Simulation summary

MoPt₈ (space group I4/mmm) was studied in r2SCAN meta-GGA, where its modulus of elasticity in shear equals 86 GPa and its Young modulus equals 233 GPa.